Relaxed structures from a DFT study of an adlayer of CN on Al-terminated Ni2Al3(10-11)

They can include metastable forms and reference structures, such as a clean host or a free molecule. Learned potentials proposed many of the starting structures, and made any amorphous part.

A slab (Al60C10N10Ni30), relaxed in rev-vdW-DF2 with the first 50 atoms held:
110
Lattice="11.7163 0 0 -5.5533 10.3166 0 0 0 25" pbc="T T F"
Al 5.361 1.13 6
Al 1.908 3.193 6
Al -1.546 5.256 6
Al 6.716 7.32 6
Al 3.262 9.383 6
Al 2.685 0.572 6.107
Al 8.154 1.882 6.054
Al -0.769 2.635 6.107
Al 4.7 3.946 6.054
Al 7.493 4.698 6.107
Al 1.246 6.009 6.054
Al 4.039 6.762 6.107
Al -2.208 8.072 6.054
Al 0.585 8.825 6.107
Al 6.055 10.136 6.054
Ni 9.837 0.777 7.418
Ni 6.383 2.841 7.418
Ni 2.929 4.904 7.418
Ni -0.524 6.967 7.418
Ni -3.978 9.031 7.418
Ni 7.162 0.221 7.528
Ni 3.708 2.284 7.528
Ni 0.254 4.348 7.528
Ni -3.2 6.411 7.528
Ni 5.063 8.474 7.528
Al 2.598 0.427 8.839
Al -0.856 2.49 8.839
Al 7.407 4.553 8.839
Al 3.953 6.617 8.839
Al 0.499 8.68 8.839
Al 5.391 1.179 8.892
Al 8.184 1.932 8.946
Al 1.937 3.243 8.892
Al 4.73 3.995 8.946
Al -1.517 5.306 8.892
Al 1.276 6.059 8.946
Al 6.746 7.369 8.892
Al -2.178 8.122 8.946
Al 3.292 9.433 8.892
Al 6.085 10.185 8.946
Ni 7.074 0.074 10.257
Ni 3.62 2.138 10.257
Ni 0.166 4.201 10.257
Ni -3.287 6.264 10.257
Ni 4.975 8.328 10.257
Ni 0.945 1.582 10.366
Ni 9.207 3.645 10.366
Ni 5.753 5.708 10.366
Ni 2.299 7.771 10.366
Ni -1.155 9.835 10.366
Al 5.43 1.229 11.75
Al 8.11 1.782 11.657
Al 1.976 3.292 11.75
Al 4.656 3.846 11.657
Al -1.478 5.356 11.75
Al 1.202 5.909 11.657
Al 6.784 7.419 11.75
Al -2.252 7.973 11.657
Al 3.33 9.482 11.75
Al 6.011 10.036 11.657
Al 2.62 0.486 11.754
Al -0.834 2.549 11.754
Al 7.428 4.612 11.754
Al 3.974 6.676 11.754
Al 0.52 8.739 11.754
Ni 0.812 1.423 13.098
Ni 9.074 3.487 13.098
Ni 5.62 5.55 13.098
Ni 2.166 7.613 13.098
Ni -1.288 9.677 13.098
Ni 9.917 0.838 13.234
Ni 6.463 2.902 13.234
Ni 3.009 4.965 13.234
Ni -0.445 7.028 13.234
Ni -3.899 9.092 13.234
Al 5.294 1.139 14.398
Al 1.84 3.202 14.398
Al -1.614 5.265 14.398
Al 6.648 7.328 14.398
Al 3.195 9.392 14.398
Al 8.16 1.776 14.577
Al 4.706 3.84 14.578
Al 1.252 5.903 14.577
Al -2.201 7.966 14.578
Al 6.061 10.03 14.577
Al 2.602 0.329 14.752
Al -0.852 2.392 14.752
Al 7.411 4.456 14.752
Al 3.957 6.519 14.752
Al 0.503 8.582 14.752
C 7.278 0.079 15.353
C 3.825 2.142 15.354
C 0.371 4.206 15.354
C -3.083 6.269 15.354
C 5.179 8.332 15.354
N 2.605 2.016 15.7
N -0.849 4.079 15.699
N 7.414 6.143 15.699
N 3.96 8.206 15.7
N 0.506 10.269 15.699
C -0.278 1.223 16.324
C 7.983 3.287 16.324
C 4.53 5.35 16.324
C 1.076 7.413 16.324
C -2.379 9.477 16.324
N 0.154 0.18 16.674
N 8.415 2.243 16.674
N 4.962 4.307 16.674
N 1.508 6.37 16.674
N -1.947 8.434 16.674

A slab (Al60C10N10Ni30), relaxed in rev-vdW-DF2 with the first 50 atoms held:
110
Lattice="11.7163 0 0 -5.5533 10.3166 0 0 0 25" pbc="T T F"
Al 5.361 1.13 6
Al 1.908 3.193 6
Al -1.546 5.256 6
Al 6.716 7.32 6
Al 3.262 9.383 6
Al 2.685 0.572 6.107
Al 8.154 1.882 6.054
Al -0.769 2.635 6.107
Al 4.7 3.946 6.054
Al 7.493 4.698 6.107
Al 1.246 6.009 6.054
Al 4.039 6.762 6.107
Al -2.208 8.072 6.054
Al 0.585 8.825 6.107
Al 6.055 10.136 6.054
Ni 9.837 0.777 7.418
Ni 6.383 2.841 7.418
Ni 2.929 4.904 7.418
Ni -0.524 6.967 7.418
Ni -3.978 9.031 7.418
Ni 7.162 0.221 7.528
Ni 3.708 2.284 7.528
Ni 0.254 4.348 7.528
Ni -3.2 6.411 7.528
Ni 5.063 8.474 7.528
Al 2.598 0.427 8.839
Al -0.856 2.49 8.839
Al 7.407 4.553 8.839
Al 3.953 6.617 8.839
Al 0.499 8.68 8.839
Al 5.391 1.179 8.892
Al 8.184 1.932 8.946
Al 1.937 3.243 8.892
Al 4.73 3.995 8.946
Al -1.517 5.306 8.892
Al 1.276 6.059 8.946
Al 6.746 7.369 8.892
Al -2.178 8.122 8.946
Al 3.292 9.433 8.892
Al 6.085 10.185 8.946
Ni 7.074 0.074 10.257
Ni 3.62 2.138 10.257
Ni 0.166 4.201 10.257
Ni -3.287 6.264 10.257
Ni 4.975 8.328 10.257
Ni 0.945 1.582 10.366
Ni 9.207 3.645 10.366
Ni 5.753 5.708 10.366
Ni 2.299 7.771 10.366
Ni -1.155 9.835 10.366
Al 2.596 0.436 11.682
Al 5.444 1.225 11.733
Al 8.121 1.785 11.661
Al 4.638 3.855 11.655
Al -1.468 5.357 11.739
Al 1.197 5.917 11.677
Al 6.776 7.426 11.739
Al -2.259 7.952 11.683
Al 0.52 8.732 11.737
Al 6.005 10.055 11.671
Al -0.823 2.542 11.761
Al 1.955 3.309 11.762
Al 7.438 4.609 11.754
Al 3.969 6.671 11.76
Al 3.335 9.479 11.757
Ni 9.107 3.476 13.121
Ni 5.613 5.537 13.085
Ni 2.17 7.638 13.091
Ni -1.28 9.669 13.063
Ni 9.917 0.82 13.228
Ni 0.856 1.47 13.182
Ni 6.452 2.934 13.216
Ni -0.436 7.053 13.226
Ni -3.916 9.09 13.184
Ni 2.969 4.989 13.281
Al 5.141 1.252 14.361
Al -1.576 5.238 14.362
Al 6.682 7.331 14.379
Al 3.141 9.432 14.419
Al 2.633 0.529 14.494
Al 2.081 3.124 14.499
Al 8.147 1.793 14.552
Al 4.67 3.784 14.567
Al 6.099 10.012 14.593
Al -0.872 2.361 14.736
Al 1.291 6.005 14.653
Al -2.216 8.15 14.72
Al 0.471 8.674 14.725
Al 7.419 4.459 14.756
Al 4.021 6.52 14.762
C 7.168 0.16 15.288
C 5.215 8.244 15.345
C -2.883 6.362 15.386
N 5.949 0.069 15.645
N 7.564 6.166 15.554
C 0.187 4.739 15.686
N 3.989 8.249 15.659
N -0.731 3.97 15.828
C -0.414 1.148 16.325
C 7.976 3.276 16.33
C 4.623 5.321 16.307
C 1.131 7.613 16.317
C -2.564 9.917 16.252
C 2.098 2.949 16.467
N 4.999 4.233 16.583
N 0.037 0.106 16.66
N 8.417 2.233 16.665
N -2.103 8.928 16.707
N 1.686 6.669 16.758
N 2.151 2.789 17.624

A slab (Al60C10N10Ni30), relaxed in rev-vdW-DF2 with the first 50 atoms held:
110
Lattice="11.7163 0 0 -5.5533 10.3166 0 0 0 25" pbc="T T F"
Al 5.361 1.13 6
Al 1.908 3.193 6
Al -1.546 5.256 6
Al 6.716 7.32 6
Al 3.262 9.383 6
Al 2.685 0.572 6.107
Al 8.154 1.882 6.054
Al -0.769 2.635 6.107
Al 4.7 3.946 6.054
Al 7.493 4.698 6.107
Al 1.246 6.009 6.054
Al 4.039 6.762 6.107
Al -2.208 8.072 6.054
Al 0.585 8.825 6.107
Al 6.055 10.136 6.054
Ni 9.837 0.777 7.418
Ni 6.383 2.841 7.418
Ni 2.929 4.904 7.418
Ni -0.524 6.967 7.418
Ni -3.978 9.031 7.418
Ni 7.162 0.221 7.528
Ni 3.708 2.284 7.528
Ni 0.254 4.348 7.528
Ni -3.2 6.411 7.528
Ni 5.063 8.474 7.528
Al 2.598 0.427 8.839
Al -0.856 2.49 8.839
Al 7.407 4.553 8.839
Al 3.953 6.617 8.839
Al 0.499 8.68 8.839
Al 5.391 1.179 8.892
Al 8.184 1.932 8.946
Al 1.937 3.243 8.892
Al 4.73 3.995 8.946
Al -1.517 5.306 8.892
Al 1.276 6.059 8.946
Al 6.746 7.369 8.892
Al -2.178 8.122 8.946
Al 3.292 9.433 8.892
Al 6.085 10.185 8.946
Ni 7.074 0.074 10.257
Ni 3.62 2.138 10.257
Ni 0.166 4.201 10.257
Ni -3.287 6.264 10.257
Ni 4.975 8.328 10.257
Ni 0.945 1.582 10.366
Ni 9.207 3.645 10.366
Ni 5.753 5.708 10.366
Ni 2.299 7.771 10.366
Ni -1.155 9.835 10.366
Al 5.439 1.236 11.738
Al 8.101 1.794 11.659
Al -0.849 2.525 11.716
Al 4.655 3.846 11.692
Al -1.482 5.341 11.73
Al 1.211 5.897 11.661
Al -2.269 7.977 11.663
Al 0.489 8.684 11.669
Al 3.332 9.501 11.692
Al 6.018 10.042 11.673
Al 2.633 0.488 11.772
Al 1.974 3.299 11.764
Al 7.436 4.607 11.768
Al 3.983 6.672 11.762
Al 6.784 7.419 11.782
Ni 0.807 1.468 13.084
Ni 9.122 3.459 13.147
Ni 5.619 5.556 13.123
Ni 2.18 7.649 13.053
Ni -1.235 9.659 13.112
Ni 9.833 0.865 13.223
Ni 6.523 2.9 13.247
Ni -0.475 6.952 13.188
Ni 2.98 5.002 13.289
Ni -3.88 9.127 13.27
Al 3.203 9.424 14.323
Al 5.432 1.053 14.395
Al -1.607 5.235 14.399
Al 6.598 7.394 14.449
Al 0.484 8.616 14.43
Al 1.928 3.204 14.459
Al -0.82 2.476 14.612
Al 4.748 3.886 14.65
Al 1.238 6.019 14.587
Al -2.175 7.936 14.581
Al 6.045 10.07 14.558
Al 8.164 1.803 14.735
Al 7.442 4.488 14.77
Al 3.932 6.562 14.848
Al 2.648 0.228 14.861
C -3.035 6.234 15.349
C 5.086 8.417 15.286
C 4.073 2.123 15.357
N 2.797 1.955 15.55
N 7.434 6.189 15.64
C 0.536 3.934 15.685
N 3.856 8.285 15.673
C 7.141 0.436 15.826
N -0.63 4.267 15.768
N 0.902 9.758 15.891
C -0.356 1.312 16.238
C 8.107 3.419 16.353
C 4.565 5.429 16.404
C -2.242 9.379 16.396
C 1.358 6.524 16.49
N 0.14 0.298 16.598
N 5.022 4.396 16.749
N -1.78 8.328 16.674
N 8.634 2.475 16.828
N 1.441 6.859 17.607

A slab (Al60C10N10Ni30), relaxed in rev-vdW-DF2 with the first 50 atoms held:
110
Lattice="11.7163 0 0 -5.5533 10.3166 0 0 0 25" pbc="T T F"
Al 5.361 1.13 6
Al 1.908 3.193 6
Al -1.546 5.256 6
Al 6.716 7.32 6
Al 3.262 9.383 6
Al 2.685 0.572 6.107
Al 8.154 1.882 6.054
Al -0.769 2.635 6.107
Al 4.7 3.946 6.054
Al 7.493 4.698 6.107
Al 1.246 6.009 6.054
Al 4.039 6.762 6.107
Al -2.208 8.072 6.054
Al 0.585 8.825 6.107
Al 6.055 10.136 6.054
Ni 9.837 0.777 7.418
Ni 6.383 2.841 7.418
Ni 2.929 4.904 7.418
Ni -0.524 6.967 7.418
Ni -3.978 9.031 7.418
Ni 7.162 0.221 7.528
Ni 3.708 2.284 7.528
Ni 0.254 4.348 7.528
Ni -3.2 6.411 7.528
Ni 5.063 8.474 7.528
Al 2.598 0.427 8.839
Al -0.856 2.49 8.839
Al 7.407 4.553 8.839
Al 3.953 6.617 8.839
Al 0.499 8.68 8.839
Al 5.391 1.179 8.892
Al 8.184 1.932 8.946
Al 1.937 3.243 8.892
Al 4.73 3.995 8.946
Al -1.517 5.306 8.892
Al 1.276 6.059 8.946
Al 6.746 7.369 8.892
Al -2.178 8.122 8.946
Al 3.292 9.433 8.892
Al 6.085 10.185 8.946
Ni 7.074 0.074 10.257
Ni 3.62 2.138 10.257
Ni 0.166 4.201 10.257
Ni -3.287 6.264 10.257
Ni 4.975 8.328 10.257
Ni 0.945 1.582 10.366
Ni 9.207 3.645 10.366
Ni 5.753 5.708 10.366
Ni 2.299 7.771 10.366
Ni -1.155 9.835 10.366
Al 8.122 1.778 11.649
Al 4.649 3.854 11.648
Al 2.585 0.433 11.657
Al 5.434 1.217 11.707
Al 7.421 4.594 11.73
Al 1.192 5.911 11.686
Al 6.78 7.423 11.736
Al -2.259 7.96 11.668
Al 6.006 10.045 11.681
Al -0.831 2.544 11.757
Al 1.981 3.3 11.785
Al -1.482 5.354 11.768
Al 3.993 6.667 11.783
Al 0.516 8.733 11.752
Al 3.33 9.488 11.773
Ni -1.284 9.702 13.029
Ni 9.055 3.495 13.083
Ni 5.67 5.49 13.148
Ni 2.155 7.628 13.087
Ni 0.854 1.454 13.153
Ni 6.42 2.863 13.161
Ni -3.882 9.1 13.158
Ni 9.961 0.852 13.254
Ni 3.023 4.98 13.267
Ni -0.531 7.1 13.305
Al 5.243 1.163 14.348
Al 2.675 0.653 14.428
Al -1.798 5.398 14.408
Al 6.82 7.231 14.363
Al 8.158 1.737 14.506
Al 4.591 3.675 14.539
Al 3.234 9.393 14.451
Al 1.887 3.21 14.58
Al 1.268 5.934 14.589
Al 7.305 4.33 14.703
Al 6.14 10.07 14.666
Al -0.867 2.46 14.779
Al 4.07 6.427 14.824
Al -2.161 8.334 14.774
Al 0.567 8.599 14.784
C 0.279 4.316 15.248
C 7.232 0.063 15.281
C 5.456 8.278 15.365
N 4.178 8.166 15.535
N -0.954 4.19 15.587
N 8.099 5.772 15.571
C -3.154 6.914 15.654
N 0.457 10.315 15.658
C -2.518 10.079 16.191
C 7.804 3.121 16.282
C 4.703 5.215 16.338
C -0.318 1.315 16.357
C 1.218 7.464 16.352
C 2.353 2.834 16.473
N 5.056 4.11 16.569
N 1.691 6.418 16.634
N 0.091 0.273 16.732
N 8.351 2.146 16.661
N -2.001 9.184 16.766
N 2.547 2.609 17.604

A slab (Al60C11N11Ni30), relaxed in rev-vdW-DF2 with the first 50 atoms held:
112
Lattice="11.7163 0 0 -5.5533 10.3166 0 0 0 25" pbc="T T F"
Al 5.361 1.13 6
Al 1.908 3.193 6
Al -1.546 5.256 6
Al 6.716 7.32 6
Al 3.262 9.383 6
Al 2.685 0.572 6.107
Al 8.154 1.882 6.054
Al -0.769 2.635 6.107
Al 4.7 3.946 6.054
Al 7.493 4.698 6.107
Al 1.246 6.009 6.054
Al 4.039 6.762 6.107
Al -2.208 8.072 6.054
Al 0.585 8.825 6.107
Al 6.055 10.136 6.054
Ni 9.837 0.777 7.418
Ni 6.383 2.841 7.418
Ni 2.929 4.904 7.418
Ni -0.524 6.967 7.418
Ni -3.978 9.031 7.418
Ni 7.162 0.221 7.528
Ni 3.708 2.284 7.528
Ni 0.254 4.348 7.528
Ni -3.2 6.411 7.528
Ni 5.063 8.474 7.528
Al 2.598 0.427 8.839
Al -0.856 2.49 8.839
Al 7.407 4.553 8.839
Al 3.953 6.617 8.839
Al 0.499 8.68 8.839
Al 5.391 1.179 8.892
Al 8.184 1.932 8.946
Al 1.937 3.243 8.892
Al 4.73 3.995 8.946
Al -1.517 5.306 8.892
Al 1.276 6.059 8.946
Al 6.746 7.369 8.892
Al -2.178 8.122 8.946
Al 3.292 9.433 8.892
Al 6.085 10.185 8.946
Ni 7.074 0.074 10.257
Ni 3.62 2.138 10.257
Ni 0.166 4.201 10.257
Ni -3.287 6.264 10.257
Ni 4.975 8.328 10.257
Ni 0.945 1.582 10.366
Ni 9.207 3.645 10.366
Ni 5.753 5.708 10.366
Ni 2.299 7.771 10.366
Ni -1.155 9.835 10.366
Al 1.175 5.922 11.624
Al 2.604 0.412 11.682
Al 8.085 1.802 11.721
Al -0.847 2.515 11.738
Al 1.944 3.299 11.713
Al 4.653 3.836 11.658
Al 7.408 4.556 11.675
Al -1.482 5.378 11.745
Al 3.961 6.609 11.662
Al 6.783 7.453 11.701
Al -2.238 7.998 11.668
Al 3.313 9.497 11.73
Al 5.973 10.051 11.702
Al 5.43 1.222 11.791
Al 0.545 8.745 11.802
Ni 0.877 1.419 13.115
Ni 2.986 4.927 13.125
Ni 5.641 5.583 13.087
Ni 2.231 7.529 13.084
Ni 9.825 0.868 13.213
Ni 6.468 2.964 13.249
Ni 9.125 3.541 13.172
Ni -3.983 9.139 13.207
Ni -1.228 9.679 13.17
Ni -0.459 7.075 13.276
Al 2.194 3.066 14.385
Al 7.507 4.916 14.434
Al 1.193 5.737 14.41
Al 6.662 7.366 14.364
Al 3.212 9.132 14.387
Al 2.771 0.524 14.478
Al 5.305 1.244 14.495
Al -0.719 2.677 14.523
Al -1.562 5.324 14.498
Al 3.954 6.57 14.529
Al -2.436 7.882 14.509
Al 4.707 3.858 14.591
Al -5.381 10.078 14.905
Al 8.051 2.295 15.067
Al 0.391 8.332 15.14
N 4.482 10.27 15.134
C 9.75 1.245 15.262
N 1.724 9.68 15.543
C 7.186 0.582 15.559
C 0.531 3.252 15.989
C 4.242 5.473 16.195
C 1.385 6.535 16.237
C 5.958 7.786 16.165
C 1.851 0.383 16.269
C 7.505 4.067 16.286
C 4.832 1.213 16.426
N 1.638 3.456 16.364
C -1.188 8.462 16.39
C -1.472 5.204 16.46
N -2.336 8.228 16.539
N 4.642 4.421 16.557
N 0.8 0.303 16.8
N 7.742 3.114 16.942
N 1.373 7.372 17.065
N 5.487 8.026 17.213
N 4.527 1.117 17.553
N -1.379 5.14 17.623

A slab (Al60C12N12Ni30), relaxed in rev-vdW-DF2 with the first 50 atoms held:
114
Lattice="11.7163 0 0 -5.5533 10.3166 0 0 0 25" pbc="T T F"
Al 5.361 1.13 6
Al 1.908 3.193 6
Al -1.546 5.256 6
Al 6.716 7.32 6
Al 3.262 9.383 6
Al 2.685 0.572 6.107
Al 8.154 1.882 6.054
Al -0.769 2.635 6.107
Al 4.7 3.946 6.054
Al 7.493 4.698 6.107
Al 1.246 6.009 6.054
Al 4.039 6.762 6.107
Al -2.208 8.072 6.054
Al 0.585 8.825 6.107
Al 6.055 10.136 6.054
Ni 9.837 0.777 7.418
Ni 6.383 2.841 7.418
Ni 2.929 4.904 7.418
Ni -0.524 6.967 7.418
Ni -3.978 9.031 7.418
Ni 7.162 0.221 7.528
Ni 3.708 2.284 7.528
Ni 0.254 4.348 7.528
Ni -3.2 6.411 7.528
Ni 5.063 8.474 7.528
Al 2.598 0.427 8.839
Al -0.856 2.49 8.839
Al 7.407 4.553 8.839
Al 3.953 6.617 8.839
Al 0.499 8.68 8.839
Al 5.391 1.179 8.892
Al 8.184 1.932 8.946
Al 1.937 3.243 8.892
Al 4.73 3.995 8.946
Al -1.517 5.306 8.892
Al 1.276 6.059 8.946
Al 6.746 7.369 8.892
Al -2.178 8.122 8.946
Al 3.292 9.433 8.892
Al 6.085 10.185 8.946
Ni 7.074 0.074 10.257
Ni 3.62 2.138 10.257
Ni 0.166 4.201 10.257
Ni -3.287 6.264 10.257
Ni 4.975 8.328 10.257
Ni 0.945 1.582 10.366
Ni 9.207 3.645 10.366
Ni 5.753 5.708 10.366
Ni 2.299 7.771 10.366
Ni -1.155 9.835 10.366
Al -2.262 8.019 11.583
Al 5.981 10.059 11.623
Al 8.124 1.786 11.68
Al -0.817 2.55 11.739
Al 1.961 3.313 11.727
Al 4.643 3.821 11.739
Al 7.406 4.548 11.679
Al 1.174 5.94 11.699
Al 3.969 6.589 11.668
Al 6.764 7.407 11.741
Al 3.33 9.491 11.741
Al 2.621 0.497 11.763
Al 5.42 1.219 11.76
Al -1.478 5.382 11.785
Al 0.532 8.778 11.842
Ni 0.811 1.405 13.062
Ni 2.278 7.651 13.075
Ni -1.353 9.665 13.081
Ni 9.878 0.868 13.163
Ni 6.499 2.919 13.158
Ni 9.208 3.506 13.181
Ni 2.968 5.005 13.159
Ni -4.011 9.123 13.153
Ni 5.61 5.454 13.286
Ni -0.416 7.095 13.362
Al -2.49 7.75 14.245
Al 1.937 3.153 14.313
Al 5.32 1.077 14.385
Al 7.628 4.813 14.39
Al 4.047 6.864 14.419
Al -1.46 5.271 14.522
Al 6.665 7.342 14.507
Al 3.226 9.427 14.453
Al 5.88 9.934 14.479
Al 8.099 1.881 14.623
Al 1.396 6.131 14.625
Al -0.815 2.31 14.74
Al 2.416 0.305 14.823
C 7.197 0.175 15.21
N 3.038 2.028 15.34
C 4.263 2.447 15.401
Al 4.956 4.263 15.513
Al -0.085 8.27 15.471
N 0.53 10.047 15.561
N 0.378 3.465 15.701
C 0.805 4.593 15.678
C 0.382 0.34 16.207
C 7.086 4.362 16.249
C 9.63 2.085 16.296
C 3.913 6.134 16.273
C 3.875 9.101 16.292
C -2.41 9.373 16.265
C -1.765 5.323 16.458
C 6.847 7.378 16.451
N -1.668 8.503 16.56
N 8.522 1.941 16.681
C 1.062 7.318 16.761
N 6.317 3.937 17.037
N 3.943 5.211 17.009
N 0.974 0.866 17.077
N 4.155 9.025 17.427
N -1.951 5.357 17.612
N 7.044 7.458 17.6
N 1.556 6.83 17.701

A slab (Al60C12N12Ni30), relaxed in rev-vdW-DF2 with the first 50 atoms held:
114
Lattice="11.7163 0 0 -5.5533 10.3166 0 0 0 25" pbc="T T F"
Al 5.361 1.13 6
Al 1.908 3.193 6
Al -1.546 5.256 6
Al 6.716 7.32 6
Al 3.262 9.383 6
Al 2.685 0.572 6.107
Al 8.154 1.882 6.054
Al -0.769 2.635 6.107
Al 4.7 3.946 6.054
Al 7.493 4.698 6.107
Al 1.246 6.009 6.054
Al 4.039 6.762 6.107
Al -2.208 8.072 6.054
Al 0.585 8.825 6.107
Al 6.055 10.136 6.054
Ni 9.837 0.777 7.418
Ni 6.383 2.841 7.418
Ni 2.929 4.904 7.418
Ni -0.524 6.967 7.418
Ni -3.978 9.031 7.418
Ni 7.162 0.221 7.528
Ni 3.708 2.284 7.528
Ni 0.254 4.348 7.528
Ni -3.2 6.411 7.528
Ni 5.063 8.474 7.528
Al 2.598 0.427 8.839
Al -0.856 2.49 8.839
Al 7.407 4.553 8.839
Al 3.953 6.617 8.839
Al 0.499 8.68 8.839
Al 5.391 1.179 8.892
Al 8.184 1.932 8.946
Al 1.937 3.243 8.892
Al 4.73 3.995 8.946
Al -1.517 5.306 8.892
Al 1.276 6.059 8.946
Al 6.746 7.369 8.892
Al -2.178 8.122 8.946
Al 3.292 9.433 8.892
Al 6.085 10.185 8.946
Ni 7.074 0.074 10.257
Ni 3.62 2.138 10.257
Ni 0.166 4.201 10.257
Ni -3.287 6.264 10.257
Ni 4.975 8.328 10.257
Ni 0.945 1.582 10.366
Ni 9.207 3.645 10.366
Ni 5.753 5.708 10.366
Ni 2.299 7.771 10.366
Ni -1.155 9.835 10.366
Al -2.276 8.004 11.633
Al 6.013 10.048 11.623
Al 5.437 1.223 11.723
Al 8.115 1.787 11.678
Al -0.821 2.531 11.724
Al 1.959 3.308 11.744
Al 4.646 3.833 11.727
Al 7.413 4.574 11.673
Al -1.475 5.374 11.73
Al 1.201 5.916 11.701
Al 3.947 6.597 11.682
Al 0.509 8.738 11.747
Al 3.332 9.483 11.747
Al 2.638 0.512 11.816
Al 6.771 7.426 11.768
Ni 0.78 1.392 13.074
Ni 6.492 2.953 13.125
Ni 9.209 3.512 13.148
Ni 2.186 7.693 13.147
Ni -1.28 9.645 13.078
Ni 9.844 0.865 13.157
Ni 3.006 4.98 13.24
Ni 5.614 5.511 13.227
Ni -0.438 7.018 13.2
Ni -3.921 9.158 13.28
Al 5.216 1.261 14.285
Al 1.976 3.045 14.316
Al 7.608 4.81 14.391
Al 4.098 7.007 14.389
Al -2.347 7.768 14.405
Al 5.799 9.848 14.388
Al -1.471 5.256 14.455
Al 6.745 7.33 14.517
Al 3.125 9.522 14.51
Al 8.132 1.981 14.631
Al -0.792 2.332 14.685
Al 1.334 6.132 14.696
Al 0.317 8.714 14.707
Al 2.311 0.068 15.349
C 7.101 0.415 15.299
Al 4.718 4.315 15.286
C 3.988 2.492 15.371
N 2.899 1.841 15.507
N 5.94 0.084 15.644
C 0.793 4.517 15.657
N 0.506 3.354 15.772
C 0.23 0.089 16.212
C 6.88 4.246 16.159
C 3.885 6.219 16.215
C -2.148 8.57 16.247
C 9.696 2.146 16.275
C 0.807 7.639 16.318
C -1.779 5.323 16.392
C 3.627 9.175 16.39
C 6.749 7.27 16.471
N 8.602 2.091 16.715
N 6.011 3.834 16.845
N 3.781 5.287 16.931
N -2.176 9.54 16.919
N 0.975 0.507 17.027
N 1.159 6.785 17.045
N -2.002 5.405 17.538
N 3.882 9.057 17.526
N 6.797 7.263 17.639

A slab (Al60C12N12Ni30), relaxed in rev-vdW-DF2 with the first 50 atoms held:
114
Lattice="11.7163 0 0 -5.5533 10.3166 0 0 0 25" pbc="T T F"
Al 5.361 1.13 6
Al 1.908 3.193 6
Al -1.546 5.256 6
Al 6.716 7.32 6
Al 3.262 9.383 6
Al 2.685 0.572 6.107
Al 8.154 1.882 6.054
Al -0.769 2.635 6.107
Al 4.7 3.946 6.054
Al 7.493 4.698 6.107
Al 1.246 6.009 6.054
Al 4.039 6.762 6.107
Al -2.208 8.072 6.054
Al 0.585 8.825 6.107
Al 6.055 10.136 6.054
Ni 9.837 0.777 7.418
Ni 6.383 2.841 7.418
Ni 2.929 4.904 7.418
Ni -0.524 6.967 7.418
Ni -3.978 9.031 7.418
Ni 7.162 0.221 7.528
Ni 3.708 2.284 7.528
Ni 0.254 4.348 7.528
Ni -3.2 6.411 7.528
Ni 5.063 8.474 7.528
Al 2.598 0.427 8.839
Al -0.856 2.49 8.839
Al 7.407 4.553 8.839
Al 3.953 6.617 8.839
Al 0.499 8.68 8.839
Al 5.391 1.179 8.892
Al 8.184 1.932 8.946
Al 1.937 3.243 8.892
Al 4.73 3.995 8.946
Al -1.517 5.306 8.892
Al 1.276 6.059 8.946
Al 6.746 7.369 8.892
Al -2.178 8.122 8.946
Al 3.292 9.433 8.892
Al 6.085 10.185 8.946
Ni 7.074 0.074 10.257
Ni 3.62 2.138 10.257
Ni 0.166 4.201 10.257
Ni -3.287 6.264 10.257
Ni 4.975 8.328 10.257
Ni 0.945 1.582 10.366
Ni 9.207 3.645 10.366
Ni 5.753 5.708 10.366
Ni 2.299 7.771 10.366
Ni -1.155 9.835 10.366
Al -2.263 8.019 11.583
Al 5.981 10.059 11.623
Al 8.123 1.786 11.679
Al -0.818 2.55 11.739
Al 1.961 3.313 11.729
Al 4.643 3.821 11.738
Al 7.407 4.55 11.678
Al 1.176 5.938 11.701
Al 3.967 6.588 11.667
Al 6.764 7.408 11.742
Al 3.329 9.49 11.741
Al 2.622 0.499 11.766
Al 5.42 1.218 11.759
Al -1.478 5.382 11.784
Al 0.531 8.777 11.841
Ni 0.809 1.404 13.063
Ni 2.276 7.651 13.076
Ni -1.352 9.664 13.081
Ni 9.875 0.87 13.162
Ni 6.498 2.92 13.155
Ni 9.206 3.506 13.18
Ni 2.972 5.003 13.166
Ni -4.011 9.124 13.154
Ni 5.611 5.459 13.277
Ni -0.415 7.092 13.361
Al -2.488 7.751 14.245
Al 1.938 3.149 14.314
Al 5.315 1.082 14.383
Al 7.625 4.813 14.389
Al 4.052 6.875 14.415
Al -1.462 5.27 14.521
Al 6.668 7.342 14.506
Al 3.219 9.431 14.455
Al 5.872 9.928 14.474
Al 8.097 1.886 14.624
Al 1.399 6.133 14.631
Al -0.816 2.311 14.739
Al 2.401 0.297 14.841
C 7.191 0.184 15.212
N 3.025 2.018 15.35
C 4.247 2.448 15.394
Al 4.937 4.268 15.484
Al -0.083 8.273 15.463
N 0.524 10.052 15.56
N 0.377 3.466 15.702
C 0.807 4.592 15.681
C 0.376 0.331 16.204
C 7.066 4.355 16.239
C 9.628 2.089 16.295
C 3.918 6.14 16.266
C 3.864 9.105 16.296
C -2.414 9.361 16.273
C -1.773 5.321 16.456
C 6.844 7.375 16.451
N -1.666 8.492 16.557
N 8.521 1.949 16.683
C 1.065 7.318 16.753
N 6.291 3.928 17.021
N 3.935 5.216 17.001
N 0.974 0.851 17.072
N 4.144 9.03 17.431
N -1.963 5.35 17.609
N 7.03 7.459 17.602
N 1.548 6.83 17.699
